Relaxed structures from a DFT study of interstitial B near the interface of amorphous SiO2 on amorphous InGaZnO4

They can include metastable forms and reference structures, such as a clean host or a free molecule. Learned potentials proposed many of the starting structures, and made any amorphous part.

A periodic cell (BGa20In20O150Si35Zn20, charge +3), relaxed in r2SCAN:
246
Lattice="11 0 0 0 11 0 0 0 26.3236" pbc="T T T"
O 1.734 10.917 0.045
O 4.679 10.344 0.131
O 6.523 4.483 0.179
Si 9.713 10.285 0.191
O 4.355 2.879 0.33
O 6.729 1.841 0.387
O 10.565 0.711 0.468
O 1.793 2.215 0.459
Zn 0.396 5.68 0.525
O 1.52 7.467 0.521
O 8.171 10.719 0.504
Zn 8.771 1.904 0.646
Ga 6.318 0.112 0.76
O 9.459 6.067 0.844
O 6.684 7.786 1.067
In 5.553 6.053 1.181
O 10.177 9.115 1.212
In 8.727 7.664 1.841
Ga 0.904 8.567 2.026
O 8.93 3.109 2.132
O 0.841 4.72 2.216
In 1.915 1.137 2.329
O 6.069 10.691 2.49
O 4.338 5.35 2.641
Zn 4.644 9.338 2.679
O 2.704 8.448 2.803
Ga 10.514 3.578 2.888
Zn 2.607 4.378 2.95
O 0.83 10.283 3.016
O 5.93 2.763 3.109
O 10.829 7.444 3.123
O 3.495 10.959 3.19
O 0.326 1.999 3.328
Zn 7.796 2.427 3.526
O 3.011 2.592 3.546
O 8.135 8.53 3.628
Ga 5.556 4.42 3.795
O 6.979 5.589 3.831
Zn 3.572 7.019 3.878
Zn 7.373 10.254 3.928
In 5.036 1.143 4.033
Zn 0.501 5.897 4.153
O 5.101 8.137 4.206
Ga 2.26 9.885 4.151
O 8.533 0.777 4.292
O 10.188 4.44 4.536
O 2.401 5.671 4.562
In 10.623 0.59 4.702
Zn 6.791 7.361 4.85
In 9.842 8.215 4.85
Ga 2.574 2.175 5.327
O 6.041 10.763 5.261
O 1.796 0.499 5.359
O 4.758 4.563 5.441
O 7.234 3.079 5.512
In 8.26 4.91 5.473
O 2.68 8.908 5.623
O 10.743 9.778 5.75
O 8.532 6.932 5.823
O 4.306 1.885 5.92
O 0.196 6.915 6.009
Zn 4.972 9.227 6.017
O 1.82 3.545 6.315
Ga 3.121 4.956 6.256
In 7.97 1.265 6.445
O 10.137 1.798 6.365
Zn 10.826 3.606 6.403
Ga 1.764 7.649 6.618
Ga 5.577 3.467 6.761
O 6.201 7.899 6.935
O 8.237 10.38 7.239
O 9.441 4.75 7.282
O 2.941 6.432 7.279
In 1.994 10.501 7.29
Ga 10.013 6.557 7.513
O 6.137 1.792 7.632
O 6.642 4.869 7.572
O 4.171 10.111 7.589
Ga 4.514 0.914 7.72
Zn 10.079 9.8 7.654
O 3.975 3.952 7.89
Ga 7.524 8.802 7.863
O 2.734 1.32 8.075
O 9.239 8.079 8.21
O 1.502 8.631 8.178
Zn 5.708 6.586 8.396
Zn 10.357 1.641 8.469
O 8.485 2.203 8.463
Ga 2.38 3.054 8.486
O 0.322 10.983 8.49
Ga 7.938 4.008 8.647
O 0.404 6.108 8.725
O 0.537 3.242 8.771
In 2.287 6.948 9.405
O 4.327 7.611 9.443
Ga 6.758 1.478 9.471
O 6.866 9.148 9.559
O 4.984 0.696 9.685
Ga 10.769 4.674 9.689
In 4.76 9.576 9.822
O 6.596 3.315 9.917
Zn 4.816 4.099 9.902
O 8.935 4.949 9.899
Zn 0.902 9.688 10.09
O 3.121 3.016 10.249
O 6.27 6.117 10.392
O 3.469 5.543 10.571
O 2.825 10.13 10.752
O 7.636 0.702 10.862
O 10.277 10.4 10.859
In 8.341 9.648 10.969
In 3.125 1.13 11.061
O 1.374 7.999 11.062
Ga 7.916 5.862 11.224
O 0.53 4.996 11.329
Ga 4.768 6.714 11.335
O 9.744 2.547 11.409
Zn 2.343 4.255 11.549
O 8.935 7.333 11.651
Ga 10.559 0.939 11.886
In 7.722 2.625 11.889
O 1.259 1.651 11.99
O 4.773 8.517 12
O 5.668 2.496 12.323
In 0.139 6.93 12.368
Zn 10.539 3.867 12.623
O 7.579 4.644 12.564
In 2.702 8.938 12.766
O 7.583 9.497 12.888
O 3.58 1.113 13.113
O 4.568 5.733 13.057
O 9.903 0.074 13.437
O 2.193 6.882 13.377
Si 5.099 1.544 13.547
O 2.453 4.187 13.468
Ga 5.759 9.203 13.539
O 10.202 5.529 13.635
Zn 8.509 7.891 13.575
O 5.921 0.144 13.664
O 10.402 8.414 13.69
O 1.357 10.188 13.723
Zn 7.894 0.19 13.905
In 5.958 4.244 13.924
Si 3.12 5.641 13.899
In 1.886 2.073 14.041
O 8.201 2.115 14.037
O 10.835 2.707 14.135
Si 10.833 9.907 14.151
O 6.612 7.722 14.367
O 4.079 9.214 14.502
O 5.114 2.554 14.781
Si 9.456 2.578 14.995
Si 9.749 5.484 15.195
O 8.646 6.684 15.408
O 9.076 4.059 15.538
O 3.452 5.665 15.476
O 6.368 5.303 15.565
Si 6.989 6.747 15.626
O 10.402 10.05 15.721
O 2.088 2.069 16.015
O 0.045 5.707 16.113
Si 4.051 9.701 16.078
O 9.734 1.576 16.226
O 5.406 10.562 16.275
O 7.916 10.785 16.406
O 2.757 10.565 16.471
Si 9.525 0.031 16.657
O 4.418 3.748 17.049
Si 3.611 5.123 17.007
O 6.631 7.457 17.026
O 4.181 8.466 17.098
Si 6.535 0.182 17.226
Si 2.478 1.03 17.157
O 6.33 1.778 17.368
O 2.108 4.949 17.604
Si 0.604 5.538 17.609
Si 4.991 2.537 17.92
Si 5.243 7.52 17.867
O 3.808 1.435 18.015
O 4.464 6.118 17.971
O 1.283 0.916 18.243
O 0.625 7.035 18.238
O 9.908 10.796 18.197
O 10.618 4.592 18.491
O 6.528 10.537 18.719
Si 10.921 0.732 19.061
O 10.094 2.108 19.296
O 5.728 8.095 19.317
O 5.42 3.12 19.386
O 2.655 8.128 19.603
Si 1.2 7.412 19.682
Si 10.405 3.612 19.755
Si 5.896 9.618 19.88
O 4.383 10.018 20.326
O 3.193 4.079 20.375
O 0.253 0.062 20.491
O 1.369 6.059 20.54
O 0.202 8.423 20.457
Si 4.766 3.894 20.62
O 0.733 3.52 20.663
O 9.235 4.178 20.761
O 5.341 5.398 20.874
Si 3.373 8.873 20.851
Si 1.835 4.609 21.033
Si 0.632 9.736 21.308
O 6.749 9.734 21.26
O 2.207 9.611 21.701
O 4.139 7.734 21.754
O 5 3.052 21.992
Si 5.081 6.457 22.056
Si 8.919 3.911 22.311
O 7.601 3.01 22.472
O 6.566 6.971 22.466
O 1.985 4.745 22.638
O 10.854 9.754 22.713
O 6.118 0.844 22.82
Si 6.781 10.375 22.751
Si 6.16 2.442 22.914
O 10.187 3.254 23.081
O 8.35 10.548 23.136
O 8.617 5.316 23.172
O 8.955 7.974 23.172
O 4.405 5.666 23.35
Si 7.892 6.782 23.331
Si 9.499 9.481 23.483
Si 2.927 5.17 23.84
O 6.045 9.489 23.899
O 5.87 2.936 24.452
Si 10.509 3.11 24.661
O 2.303 6.439 24.658
O 2.914 3.854 24.82
O 3.4 1.093 24.944
O 0.476 1.789 24.884
O 7.421 6.716 24.908
O 2.927 9.096 25.084
O 9.866 9.66 25.055
O 10.92 4.534 25.339
O 8.993 2.945 25.356
In 5.979 8.265 25.435
Si 3.07 2.526 25.701
In 8.552 5.003 25.689
Si 2.717 7.586 25.715
Si 3.22 10.61 25.656
Si 5.87 3.042 26.05
B 0.819 1.128 26.095
O 4.266 7.214 26.227

A periodic cell (BGa20In20O150Si35Zn20, charge +3), relaxed in r2SCAN:
246
Lattice="11 0 0 0 11 0 0 0 26.3236" pbc="T T T"
O 6.299 4.427 0.042
O 10.765 0.416 0.114
Si 9.673 10.162 0.093
O 4.084 2.61 0.197
B 1.096 0.584 0.276
O 6.604 1.888 0.384
O 1.996 10.529 0.395
O 8.251 10.906 0.429
Zn 8.645 1.972 0.543
O 1.496 7.518 0.491
O 1.675 1.827 0.598
Zn 0.295 5.806 0.556
Ga 6.343 0.137 0.737
O 9.32 5.975 0.964
O 6.634 7.754 1.044
In 5.473 6.012 1.075
O 10.102 9.092 1.229
In 8.645 7.627 1.878
Ga 0.935 8.617 2.016
O 8.958 3.017 2.126
O 0.854 4.705 2.143
O 6.125 10.653 2.454
In 2.084 1.266 2.579
O 4.36 5.372 2.654
Zn 4.714 9.328 2.747
O 2.749 8.471 2.813
Ga 10.522 3.585 2.854
Zn 2.603 4.442 2.96
O 0.865 10.316 3.037
O 5.961 2.78 3.133
O 10.888 7.466 3.124
O 3.588 10.973 3.296
O 0.37 2.053 3.398
Zn 7.831 2.428 3.549
O 3.097 2.714 3.695
O 8.139 8.517 3.668
Ga 5.575 4.446 3.808
O 7.008 5.598 3.901
Zn 3.605 7.028 3.882
Zn 7.418 10.263 3.932
In 5.124 1.17 4.111
Zn 0.51 5.915 4.174
Ga 2.294 9.872 4.157
O 8.566 0.775 4.322
O 5.124 8.137 4.272
O 10.199 4.459 4.509
O 2.414 5.699 4.576
In 10.657 0.605 4.722
In 9.881 8.228 4.846
Zn 6.816 7.358 4.924
O 6.095 10.749 5.28
O 1.836 0.539 5.366
Ga 2.633 2.202 5.465
O 7.261 3.062 5.537
O 4.79 4.584 5.465
In 8.28 4.908 5.504
O 2.694 8.937 5.654
O 10.768 9.79 5.767
O 8.596 6.937 5.863
O 4.381 1.908 5.977
O 0.227 6.928 6.013
Zn 4.998 9.235 6.054
Ga 3.158 4.991 6.271
O 10.175 1.813 6.387
O 1.846 3.596 6.38
Zn 10.851 3.621 6.383
In 8.013 1.269 6.482
Ga 1.784 7.662 6.633
Ga 5.606 3.47 6.785
O 6.239 7.903 6.965
O 9.48 4.747 7.291
O 2.981 6.464 7.29
O 8.268 10.389 7.282
In 2.021 10.511 7.297
Ga 10.02 6.572 7.505
O 6.684 4.869 7.58
O 4.194 10.125 7.614
O 6.179 1.784 7.675
Zn 10.111 9.803 7.677
Ga 4.545 0.924 7.777
O 4.015 3.975 7.92
Ga 7.556 8.81 7.903
O 2.752 1.365 8.023
O 9.268 8.089 8.248
O 1.515 8.645 8.19
Zn 5.72 6.59 8.414
O 0.358 -0.001 8.501
Zn 10.398 1.661 8.491
O 8.524 2.208 8.493
Ga 2.404 3.089 8.509
Ga 7.962 4.003 8.67
O 0.422 6.119 8.716
O 0.565 3.251 8.822
In 2.291 6.962 9.417
Ga 6.782 1.479 9.5
O 4.334 7.619 9.455
O 6.878 9.151 9.59
O 4.988 0.706 9.718
Ga 10.778 4.698 9.69
O 6.62 3.317 9.94
Zn 4.839 4.107 9.928
O 8.946 4.974 9.905
In 4.773 9.58 9.854
Zn 0.904 9.703 10.095
O 3.144 3.017 10.267
O 6.26 6.1 10.401
O 3.459 5.549 10.577
O 2.826 10.142 10.758
O 7.637 0.701 10.897
O 10.276 10.417 10.858
In 8.35 9.65 11.006
In 3.116 1.138 11.088
O 1.365 8.014 11.066
Ga 7.911 5.863 11.234
O 0.527 5.014 11.337
Ga 4.759 6.716 11.341
O 9.734 2.561 11.422
Zn 2.334 4.255 11.551
O 8.922 7.341 11.663
Ga 10.549 0.954 11.892
In 7.717 2.626 11.92
O 1.249 1.672 12.001
O 4.772 8.523 11.992
O 5.65 2.506 12.33
In 0.128 6.94 12.372
Zn 10.538 3.879 12.628
O 7.569 4.652 12.576
In 2.685 8.944 12.757
O 7.582 9.498 12.923
O 3.56 1.117 13.135
O 4.548 5.734 13.059
O 9.886 0.083 13.436
O 2.175 6.887 13.369
O 2.435 4.187 13.472
Ga 5.748 9.205 13.536
O 5.908 0.147 13.649
Si 5.084 1.546 13.553
O 10.197 5.538 13.645
Zn 8.497 7.885 13.591
O 10.393 8.424 13.69
O 1.344 10.202 13.711
In 5.933 4.243 13.92
Si 3.096 5.645 13.896
Zn 7.878 0.187 13.956
In 1.867 2.076 14.064
O 8.184 2.119 14.054
O 10.818 2.718 14.143
Si 10.823 9.919 14.145
O 6.567 7.699 14.346
O 4.052 9.216 14.473
O 5.099 2.551 14.788
Si 9.441 2.59 15.005
Si 9.728 5.497 15.199
O 8.613 6.691 15.39
O 9.061 4.071 15.547
O 3.41 5.676 15.474
O 6.347 5.286 15.567
Si 6.953 6.737 15.61
O 10.4 10.063 15.716
O 2.005 2.042 16.046
O 0.003 5.742 16.138
Si 4.019 9.688 16.051
O 9.72 1.589 16.236
O 5.384 10.536 16.237
O 7.9 10.798 16.34
O 2.731 10.553 16.453
Si 9.508 0.039 16.643
O 4.35 3.733 17.014
Si 3.558 5.116 16.998
O 6.594 7.45 17.006
O 4.138 8.44 17.051
Si 6.513 0.178 17.172
Si 2.438 0.999 17.171
O 6.294 1.771 17.31
O 2.059 4.949 17.603
Si 0.557 5.543 17.633
Si 5.198 7.506 17.834
Si 4.958 2.529 17.874
O 3.784 1.417 17.995
O 4.423 6.103 17.955
O 9.86 10.787 18.186
O 1.271 0.836 18.287
O 0.579 7.027 18.289
O 10.565 4.588 18.499
O 6.533 10.525 18.654
Si 10.883 0.691 19.076
O 10.094 2.088 19.293
O 5.418 3.133 19.318
O 5.674 8.097 19.274
O 2.613 8.213 19.562
Si 1.213 7.405 19.709
Si 10.358 3.599 19.758
Si 5.882 9.619 19.815
O 4.383 10.072 20.267
O 3.158 3.915 20.375
O 0.145 -0.001 20.512
O 1.514 6.045 20.519
Si 4.751 3.88 20.563
O 0.21 8.354 20.557
O 0.675 3.554 20.679
O 9.156 4.116 20.753
O 5.201 5.432 20.762
Si 3.354 8.948 20.803
Si 1.851 4.565 21.033
O 6.766 9.692 21.168
Si 0.609 9.712 21.353
O 4.12 7.802 21.686
O 2.203 9.684 21.677
O 5.106 3.08 21.925
Si 5.036 6.501 21.951
Si 8.894 3.868 22.319
O 6.547 6.954 22.314
O 7.676 2.851 22.556
O 2.015 4.701 22.637
O 6.081 0.768 22.712
Si 6.781 10.316 22.663
O 10.865 9.711 22.789
Si 6.17 2.361 22.875
O 8.932 7.887 22.989
O 10.233 3.387 23.085
O 8.47 5.254 23.146
O 8.353 10.492 23.052
Si 7.821 6.756 23.237
O 4.412 5.749 23.276
Si 9.443 9.369 23.414
Si 2.976 5.196 23.808
O 6.072 9.388 23.782
O 5.791 2.773 24.401
Si 10.72 3.489 24.629
O 2.286 6.45 24.601
O 1.082 2.645 24.814
O 3.168 3.953 24.829
O 7.372 6.749 24.83
O 3.091 0.936 24.872
O 2.96 9.056 24.975
O 9.621 9.372 25.036
O 10.771 5.031 25.176
In 5.928 8.293 25.409
Si 2.665 2.485 25.458
O 9.305 3.054 25.455
In 8.498 5.058 25.631
Si 3.3 10.514 25.63
Si 2.686 7.58 25.663
Si 5.595 2.961 25.98
O 4.221 7.224 26.207
O 4.823 10.294 26.281

A periodic cell (BGa20In20O150Si35Zn20, charge +2, net moment 1 μB), relaxed in r2SCAN:
246
Lattice="11 0 0 0 11 0 0 0 26.3236" pbc="T T T"
B 0.743 2.601 0.001
O 4.946 10.237 0
Si 9.421 10.027 0.062
O 9.931 0.516 0.216
O 6.49 4.436 0.16
O 7.747 9.909 0.236
O 4.571 2.626 0.281
O 6.998 1.756 0.373
Zn 9.048 2.118 0.535
O 2.021 2.446 0.464
Zn 0.297 5.878 0.56
O 1.505 7.51 0.574
Ga 6.416 0.08 0.802
O 2.407 10.653 0.866
In 5.383 5.962 1.071
O 6.765 7.455 1.065
O 9.419 6 1.15
O 10.073 9.057 1.223
In 8.668 7.657 2.003
Ga 0.874 8.656 2.038
O 8.95 3.194 2.132
O 0.878 4.763 2.162
In 1.965 1.038 2.322
O 6.04 10.739 2.54
O 4.335 5.338 2.686
Ga 10.566 3.605 2.841
Zn 4.569 9.392 2.796
O 2.665 8.453 2.913
Zn 2.601 4.36 2.968
O 5.948 2.795 3.126
O 0.755 10.268 3.145
O 10.839 7.495 3.188
O 0.363 1.995 3.256
Zn 7.819 2.425 3.448
O 3.022 2.568 3.539
O 3.517 10.942 3.479
Ga 5.586 4.451 3.832
O 8.088 8.536 3.775
Zn 3.579 7.019 3.912
O 6.996 5.616 3.958
Zn 7.368 10.278 3.957
In 5.074 1.189 4.106
Zn 0.52 5.937 4.157
O 8.535 0.805 4.261
O 5.084 8.172 4.308
Ga 2.201 9.863 4.25
O 10.255 4.434 4.534
O 2.405 5.657 4.587
In 10.618 0.62 4.682
In 9.861 8.233 4.912
Zn 6.784 7.352 4.975
Ga 2.566 2.16 5.313
O 1.722 0.534 5.444
O 6.133 10.842 5.357
O 4.752 4.558 5.47
In 8.324 4.873 5.466
O 7.212 3.088 5.551
O 2.619 8.945 5.747
O 10.645 9.839 5.823
O 8.601 6.894 5.91
O 4.277 1.883 5.973
O 0.214 6.926 6.048
Zn 5.007 9.274 6.053
O 1.834 3.523 6.344
Ga 3.114 4.949 6.275
In 7.926 1.244 6.425
O 10.094 1.817 6.354
Zn 10.847 3.6 6.402
Ga 1.752 7.646 6.708
Ga 5.59 3.486 6.793
O 6.232 7.911 6.969
O 9.451 4.723 7.314
O 2.935 6.413 7.322
In 1.992 10.513 7.338
O 8.184 10.457 7.44
Ga 9.973 6.566 7.508
O 6.631 4.882 7.636
O 4.198 10.116 7.62
O 6.129 1.817 7.666
Zn 10.044 9.85 7.717
Ga 4.523 0.922 7.762
O 3.98 3.952 7.925
Ga 7.529 8.81 7.934
O 2.753 1.293 8.197
O 9.245 8.101 8.26
O 1.524 8.642 8.271
Zn 10.35 1.659 8.445
Zn 5.717 6.571 8.425
O 0.323 0.01 8.531
O 8.482 2.201 8.481
Ga 2.391 3.05 8.503
Ga 7.945 4.001 8.667
O 0.386 6.134 8.737
O 0.55 3.245 8.785
In 2.295 6.92 9.444
Ga 6.807 1.453 9.471
O 4.339 7.589 9.46
O 6.857 9.068 9.637
O 5.024 0.672 9.721
Ga 10.773 4.684 9.679
In 4.766 9.558 9.839
Zn 4.838 4.08 9.921
O 8.942 4.936 9.926
O 6.618 3.289 9.956
Zn 0.911 9.65 10.092
O 3.138 3.014 10.277
O 6.274 6.079 10.43
O 3.472 5.531 10.604
O 2.836 10.104 10.771
O 7.66 0.673 10.883
O 10.291 10.341 10.889
In 3.125 1.11 11.036
In 8.349 9.615 10.998
O 1.393 7.976 11.103
O 0.539 4.979 11.328
Ga 7.922 5.836 11.254
O 9.748 2.515 11.417
Ga 4.778 6.692 11.357
Zn 2.348 4.235 11.568
O 8.941 7.309 11.678
Ga 10.559 0.904 11.876
In 7.728 2.606 11.895
O 1.259 1.618 11.986
O 4.781 8.49 12.015
O 5.679 2.491 12.353
In 0.146 6.904 12.381
Zn 10.555 3.835 12.61
O 7.596 4.62 12.596
In 2.703 8.917 12.768
O 7.598 9.473 12.926
O 3.582 1.092 13.098
O 4.577 5.7 13.075
O 9.908 0.058 13.445
O 2.2 6.855 13.401
O 2.455 4.158 13.487
Ga 5.769 9.174 13.542
Si 5.095 1.518 13.553
O 10.213 5.495 13.631
Zn 8.521 7.866 13.595
O 5.922 0.12 13.653
O 10.417 8.392 13.701
O 1.365 10.176 13.738
Zn 7.893 0.177 13.928
In 5.959 4.203 13.935
Si 3.127 5.611 13.91
In 1.887 2.024 14.036
O 8.207 2.104 14.056
O 10.847 2.689 14.136
Si 10.839 9.89 14.153
O 6.607 7.683 14.377
O 4.084 9.182 14.495
O 5.099 2.513 14.799
Si 9.473 2.562 15.001
Si 9.774 5.465 15.191
O 8.659 6.656 15.402
O 3.473 5.636 15.485
O 9.115 4.042 15.563
O 6.388 5.257 15.577
Si 7.001 6.706 15.628
O 10.4 10.025 15.723
O 2.051 1.994 16.019
O 0.078 5.728 16.089
Si 4.059 9.661 16.068
O 9.749 1.555 16.228
O 5.395 10.553 16.25
O 7.907 10.787 16.362
O 2.751 10.497 16.468
Si 9.516 0.011 16.644
Si 3.625 5.097 17.013
O 6.662 7.411 17.035
O 4.402 3.707 17.065
O 4.219 8.425 17.079
Si 6.527 0.162 17.203
Si 2.46 0.956 17.155
O 6.314 1.753 17.387
O 2.121 4.95 17.608
Si 0.617 5.533 17.59
Si 4.962 2.49 17.937
Si 5.269 7.483 17.866
O 3.788 1.378 18.004
O 4.486 6.084 17.971
O 9.869 10.761 18.187
O 1.282 0.803 18.253
O 0.597 7.005 18.267
O 10.627 4.551 18.414
O 6.543 10.479 18.67
Si 10.9 0.678 19.052
O 10.131 2.084 19.24
O 5.733 8.057 19.317
O 5.35 3.058 19.417
O 2.61 8.206 19.529
Si 10.371 3.601 19.686
Si 1.206 7.408 19.691
Si 5.921 9.586 19.86
O 4.411 10.013 20.298
O 0.166 0.026 20.499
O 3.111 3.93 20.48
O 0.196 8.382 20.496
O 9.106 4.14 20.563
O 1.483 6.072 20.554
O 0.624 3.597 20.698
Si 4.702 3.834 20.657
O 5.215 5.368 20.825
Si 3.341 8.914 20.796
Si 1.795 4.598 21.102
O 6.811 9.722 21.197
Si 0.603 9.721 21.324
O 2.195 9.677 21.646
O 4.009 7.715 21.68
O 5.011 3.03 22.035
Si 4.993 6.477 21.977
Si 8.775 3.957 22.122
O 7.624 2.858 22.321
O 6.453 7.057 22.294
O 1.937 4.744 22.719
O 10.857 9.725 22.744
Si 6.792 10.296 22.723
O 6.09 0.755 22.763
Si 6.201 2.344 22.864
O 8.333 5.336 22.853
O 8.906 7.931 22.87
O 10.099 3.525 22.969
Si 7.78 6.82 23.134
O 8.356 10.504 23.144
O 4.391 5.688 23.299
Si 9.461 9.361 23.416
O 6.07 9.333 23.783
Si 2.975 5.149 23.866
O 6.019 2.8 24.427
Si 10.29 3.748 24.54
O 7.406 6.812 24.746
O 3.166 3.781 24.771
O 2.369 6.349 24.796
O 3.289 0.924 25.041
O 0.488 2.722 25.029
O 9.729 9.244 25.008
O 10.581 5.235 25.121
O 2.856 9.115 25.162
O 8.894 3.36 25.324
Si 3.281 2.436 25.638
In 6.223 8.47 25.583
Si 2.727 7.598 25.779
In 8.391 5.348 25.86
Si 3.348 10.498 25.9
Si 6.075 2.918 26.02
O 4.276 7.318 26.29

A periodic cell (BGa20In20O150Si35Zn20, charge +1), relaxed in r2SCAN:
246
Lattice="11 0 0 0 11 0 0 0 26.3236" pbc="T T T"
O 4.846 10.224 0.011
O 4.451 2.389 0.179
O 1.874 2.543 0.161
Si 9.356 10.112 0.177
O 6.92 1.692 0.315
O 6.183 4.306 0.274
O 7.7 9.826 0.287
O 1.514 7.526 0.538
O 9.699 0.594 0.596
Zn 8.834 2.217 0.676
In 4.165 5.293 0.719
Zn 0.473 5.812 0.711
Ga 6.358 0.009 0.754
O 2.314 10.721 0.79
O 9.59 6.078 0.862
O 6.96 7.168 0.98
O 10.104 9.081 1.219
In 8.75 7.623 1.959
Ga 0.88 8.682 2.009
O 8.895 3.368 2.212
In 1.918 1.09 2.254
O 0.859 4.774 2.346
O 6.034 10.747 2.523
O 4.434 5.523 2.844
Zn 4.555 9.411 2.751
O 2.67 8.487 2.895
Ga 10.528 3.642 2.972
Zn 2.704 4.441 2.961
O 0.757 10.287 3.141
O 0.292 1.991 3.182
O 5.961 2.854 3.152
O 10.851 7.486 3.165
O 3.508 10.993 3.416
O 2.972 2.594 3.506
Zn 7.822 2.501 3.553
O 8.134 8.539 3.748
Ga 5.67 4.567 3.795
Zn 3.662 7.052 3.849
Zn 7.4 10.29 3.893
In 5.087 1.211 4.059
O 7.122 5.646 4.07
O 8.556 0.825 4.24
Zn 0.564 5.945 4.188
Ga 2.226 9.897 4.214
O 5.117 8.278 4.328
O 2.436 5.735 4.649
In 10.629 0.626 4.658
O 10.261 4.459 4.654
Zn 6.815 7.404 4.926
In 9.897 8.243 4.894
Ga 2.587 2.182 5.286
O 6.202 10.901 5.334
O 1.723 0.567 5.426
O 4.816 4.548 5.473
O 7.28 3.086 5.579
In 8.329 4.924 5.615
O 2.613 9.003 5.737
O 10.619 9.867 5.83
O 4.29 1.867 5.95
O 8.663 6.968 6.007
Zn 5.075 9.327 6.034
O 0.258 6.97 6.068
Ga 3.178 4.974 6.249
In 7.937 1.21 6.399
O 10.118 1.819 6.353
O 1.893 3.533 6.373
Zn 10.882 3.607 6.444
Ga 1.831 7.648 6.685
Ga 5.64 3.481 6.773
O 6.262 7.917 6.965
O 2.99 6.412 7.345
In 2.006 10.524 7.305
O 9.511 4.755 7.404
Ga 10.022 6.63 7.529
O 8.181 10.474 7.504
O 6.701 4.883 7.628
O 4.239 10.121 7.604
Ga 4.545 0.931 7.737
O 6.154 1.816 7.658
Zn 10.053 9.876 7.72
O 4.048 3.942 7.938
Ga 7.567 8.79 7.933
O 2.78 1.284 8.205
O 1.587 8.647 8.263
Zn 10.376 1.658 8.425
Zn 5.747 6.574 8.405
O 9.289 8.139 8.352
O 0.356 0.014 8.531
O 8.511 2.194 8.49
Ga 2.428 3.056 8.462
Ga 7.983 3.99 8.692
O 0.582 3.248 8.771
O 0.417 6.162 8.766
In 2.331 6.92 9.436
Ga 6.848 1.43 9.45
O 4.376 7.58 9.467
O 6.866 9.032 9.635
O 5.055 0.667 9.712
Ga 10.797 4.688 9.655
In 4.788 9.558 9.801
Zn 4.86 4.066 9.893
O 6.643 3.27 9.957
O 8.972 4.892 9.983
Zn 0.945 9.63 10.056
O 3.153 3.009 10.262
O 6.301 6.058 10.427
O 3.497 5.525 10.602
O 2.868 10.091 10.762
O 7.686 0.647 10.88
O 10.322 10.301 10.879
In 3.149 1.101 11
In 8.381 9.576 10.957
O 1.421 7.969 11.103
O 0.567 4.958 11.316
Ga 7.939 5.819 11.266
Ga 4.804 6.684 11.341
O 9.769 2.481 11.413
Zn 2.377 4.226 11.556
O 8.964 7.291 11.676
Ga 10.582 0.87 11.848
In 7.748 2.602 11.869
O 1.28 1.587 11.972
O 4.798 8.468 12.019
O 5.705 2.469 12.355
In 0.167 6.879 12.36
Zn 10.591 3.801 12.585
O 7.601 4.603 12.607
In 2.723 8.903 12.749
O 7.611 9.445 12.888
O 3.603 1.07 13.076
O 4.595 5.686 13.074
O 9.936 0.031 13.427
O 2.212 6.836 13.394
Si 5.113 1.493 13.544
O 2.478 4.137 13.482
Ga 5.788 9.152 13.53
O 10.219 5.463 13.602
Zn 8.543 7.855 13.586
O 5.939 0.094 13.652
O 10.441 8.364 13.693
O 1.389 10.151 13.747
Zn 7.918 0.161 13.829
In 5.964 4.179 13.928
Si 3.142 5.596 13.901
In 1.906 1.991 14.016
O 8.226 2.071 14.03
O 10.869 2.666 14.128
Si 10.858 9.862 14.144
O 6.642 7.682 14.389
O 4.106 9.162 14.491
O 5.107 2.485 14.794
Si 9.488 2.525 14.979
Si 9.783 5.423 15.161
O 8.681 6.62 15.395
O 9.116 4.004 15.539
O 3.479 5.636 15.479
O 6.393 5.245 15.568
Si 7.025 6.684 15.626
O 10.395 9.99 15.707
O 2.05 1.945 16.003
O 0.098 5.662 16.05
Si 4.082 9.632 16.063
O 9.756 1.518 16.209
O 5.404 10.538 16.264
O 7.91 10.754 16.402
O 2.768 10.455 16.47
Si 9.519 10.977 16.636
O 4.385 3.691 17.036
Si 3.634 5.097 17.005
O 6.699 7.379 17.044
Si 2.475 0.918 17.143
O 4.252 8.389 17.065
Si 6.533 0.147 17.223
O 6.321 1.744 17.381
O 2.131 4.977 17.612
Si 0.614 5.521 17.564
Si 4.963 2.484 17.912
Si 5.302 7.46 17.866
O 3.8 1.362 17.985
O 4.518 6.059 17.97
O 0.533 7.014 18.193
O 9.899 10.72 18.172
O 1.314 0.755 18.257
O 10.644 4.534 18.406
O 6.527 10.486 18.702
Si 10.92 0.645 19.034
O 10.162 2.059 19.179
O 5.746 8.05 19.315
O 5.341 3.074 19.383
O 2.542 8.204 19.465
Si 1.131 7.419 19.623
Si 10.392 3.561 19.663
Si 5.894 9.579 19.879
O 4.361 9.981 20.257
O 3.123 4.022 20.445
O 0.129 8.389 20.442
O 0.151 0.027 20.499
O 9.118 4.053 20.54
O 1.382 6.064 20.461
Si 4.712 3.862 20.625
O 0.639 3.56 20.688
Si 3.286 8.882 20.742
O 5.29 5.37 20.806
Si 1.771 4.628 21.052
O 6.736 9.717 21.242
Si 0.557 9.7 21.309
O 3.94 7.661 21.597
O 2.15 9.63 21.614
Si 4.989 6.487 21.939
O 4.991 3.022 21.982
Si 8.722 4.033 22.09
O 6.392 7.171 22.279
O 7.598 2.918 22.362
O 8.307 5.49 22.581
O 1.881 4.828 22.656
O 10.823 9.7 22.726
O 6.058 0.765 22.752
Si 6.165 2.354 22.849
Si 6.769 10.305 22.772
O 10.005 3.692 23.067
Si 7.71 6.866 23.135
O 8.84 8.008 23.066
O 8.349 10.595 23.082
O 4.376 5.671 23.235
Si 9.434 9.468 23.474
Si 2.953 5.15 23.799
O 6.151 9.371 23.914
O 5.957 2.8 24.401
O 3.14 3.668 24.533
Si 10.098 3.482 24.631
O 2.356 6.369 24.722
O 7.247 6.659 24.678
O 3.188 0.853 24.878
O 10.991 2.13 25.004
O 9.773 9.56 25.044
O 2.757 9.141 25.09
Si 3.203 2.358 25.476
O 8.751 3.618 25.48
O 0.342 4.263 25.57
Si 2.718 7.632 25.718
In 6.159 8.284 25.665
B 0.795 2.941 25.75
Si 3.276 10.5 25.839
Si 5.95 2.829 26
O 4.256 7.388 26.249
In 7.862 5.47 26.296
